First-principles data

CaIn3Bi4 in C2/m; r2SCAN+rVV10; ratio of absorption cross-section to particle volume for a small sphere suspended in water at wavelengths of 400 to 700 nm 9.5 μm²/μm³; ratio of absorption cross-section to particle volume for a small sphere suspended in water at wavelengths of 700 to 1350 nm 2.6 μm²/μm³
monoclinic Ru2Mg3Y2 in C2/m, No. 12; r2SCAN; EFG Vzz (Y) 5.74 ×10²¹ V/m²; EFG asymmetry parameter η at the Y site 0.53; EFG Vzz (Ru) 3.99 ×10²¹ V/m²; EFG asymmetry parameter η at the Ru site 0.05; size of the Ru NMR quadrupolar coupling CQ 44.3 MHz; highest Ru NQR frequency 13.3 MHz
monoclinic Sc2BiNa3Te6 in C2/m, No. 12; r2SCAN+rVV10; minimum scandium–tellurium bond distance d_min 2.95 Å; minimum bismuth–tellurium bond distance d_min 3.10 Å; minimum sodium–tellurium bond distance d_min 3.13 Å
monoclinic Al8Pt3Sc3 in C2/m, No. 12; r2SCAN; volume per atom 16.9 Å³ per atom